Within revPBE, t-HfO2(100) surface (film thickness 8.9 Å) is found to have an E_vac − E_VBM of 4.9 eV.

Within PBE, zinc-blende SiC(110) surface (H-terminated 7.7 Å slab) is found to have an E_vac − E_VBM of 5.1 eV.

Within PBEsol, Zn2Ti3O8(0001) surface (R-3m, no. 166) (film thickness 9.4 Å) is found to have an E_vac − E_VBM of 6.8 eV.

Within revPBE+D3(BJ), InN(110) surface (F-43m, no. 216) (film thickness 10.6 Å) is found to have an E_vac − E_VBM of 5.1 eV.

A two-dimensional crystal of SbGaSe2Te (R3m, no. 160) (1L) was studied in LDA (remark: doubtful), where its E_vac − E_VBM equals 4.7 eV.

Ga3AsSb2(100) surface (I-4m2, no. 119) (film thickness 6.3 Å) was studied in HSE06, where its E_vac − E_VBM equals 5.0 eV.

Within PBE+D4, MgZnO2(110) surface (P4/mmm, no. 123) (film thickness 8.5 Å) is found to have an E_vac − E_VBM of 4.5 eV.

Within r²SCAN, the (110) facet of clausthalite (PbSe) (film thickness 10.7 Å) is found to have an E_vac − E_VBM of 4.5 eV.

SnSiO4(100) surface (Pmn21, no. 31) (film thickness 8.9 Å) was studied in PBE, where its E_vac − E_VBM equals 6.4 eV.

Experiment gives SnS2 (P-3m1) an ionisation energy of 6.44 eV (single crystal, 300 K, slight surface contamination, possible band bending, XPS). Within HSE06, a sheet of 2H-SnS2 (P-3m1) (3 layers) is found to have an E_vac − E_VBM of 7.3 eV.

Within PBEsol, LaYSc2O6(010) surface (Cm, no. 8) (film thickness 3.4 Å) is found to have an E_vac − E_VBM of 4.9 eV.

The (11-20) surface of GaAlP2 (P3m1) (7.8 Å film) was studied in HSE06@PBE, where its E_vac − E_VBM equals 6.2 eV.